Computed values

Within HSE06, a sheet of Hf2TiS6 in C2/m (1 layer) is found to have an ionization energy of 6.72 eV.